Simulation summary

Compound, System, Theory, Remark, Bader charge of Ne [e], Largest displacement of an atom of the glass [Å], Strain energy of the glass [eV], Strain energy that stays once the gas is removed [eV]
non-crystalline ZnSnO₃, "one Ne atom, at the transition state in the bottleneck of one simulation cell, centered 1.04 Å from the nearest atom of the unperturbed glass, shortest contact Ne···Zn 2.11 Å", r²SCAN+rVV10, a learned potential made the glass; bonds of the glass change; the gas only turns or shifts at the saddle, -0.05, 1.24, 1.27, 0.25